First-principles data

When the recoil ejection of Hf from the surface of hydroxylated monoclinic HfO2(-111), with 2.3 terminal OH, 2.3 bridging OH and 2.3 H2O per nm² (kick along the outward normal to the Hf atom, which has 6 Hf-O bonds to the surface and lies 2.31 Å below the highest atom, 1.31 nm² cell at 0 K, one trajectory after a recoil of 20.85 eV, the departing fragment being the kicked atoms with any ligands that hung on them, less any that have broken away) is calculated with r2SCAN molecular dynamics (remark: may be off, as the trajectory didn't conserve energy well), the magnetic moment within the departing fragment's atomic spheres at 11.8 fs is 0.00 μ_B, the magnetic moment within the departing fragment's atomic spheres at 23.8 fs is 0.00 μ_B, the magnetic moment within the departing fragment's atomic spheres at 35.8 fs is 0.00 μ_B, the magnetic moment within the departing fragment's atomic spheres at 52.3 fs is 0.00 μ_B, the magnetic moment within the departing fragment's atomic spheres at 70.3 fs is 0.00 μ_B and the magnetic moment within the departing fragment's atomic spheres at 94.3 fs is 0.00 μ_B.